DFT results

compound  symmetry  system  method  remark  result
orthorhombic TiWAl4  Amm2, No. 38  Hf_Ti center, x_Hf = 25%  PBE  -  density of states within about 0.4 eV of the Fermi level 0.557 states/eV per atom
2H-tungsten ditelluride  -  two-dimensional (2D) nanosheet, 2L  HSE06  -  electron affinity 3.6 eV
TiFeSb4  I422  (100) surface, 6.6 Å film  PBE  -  mean distance to the nearest neighbour 2.688 Å; distance between the film's outermost nuclei 5.495 Å; shortest distance between two atoms 2.612 Å
ordered Al0.5Ga0.5Te0.25Se0.25S0.5  -  two-dimensional (2D) nanosheet  BLYP+D3(BJ)  -  energy of mixing from Ga4TeSeS2 and Al4TeSeS2 as such sheets -30.98 meV/atom
cubic Zn4SO3  P-43m, No. 215  -  SevenNet-0 (machine-learned potential)  -  elastic Debye temperature 356.2 K
InAlSeTe  P3m1  sheet, 3 layers  PBE0@PBE  -  calculated smallest direct gap 1.843 eV
monoclinic ordered Ge0.5Si0.5P  Cm, No. 8  (010) surface plane, 8.6 Å thick film  r2SCAN  -  density of states within about 0.2 eV of the Fermi level 0.234 states/eV per atom
Be2CdZnTe4  Cm  -  r2SCAN  doubtful  mean electron effective mass 0.21 electron masses